Calculated properties

With PBEsol, we obtain for In2MgN4Si [I-42m] a static ε_r of 10.9. Calculations on BeOsSi [I4mm] with r2SCAN yield a calculated bandgap of 0.67 eV. Calculations on NPSc2 [P4/mmm] (at 4.5 GPa) with HSE12 yield a density of states within about 0.2 eV of the Fermi energy of 0.030 states/eV per atom. Calculations on AsN2PV4 [P-6m2] with MACE-MPA-0 (machine-learned potential) yield a lowest zone-center optical phonon frequency (negative if imaginary) of 97.62 cm^-1.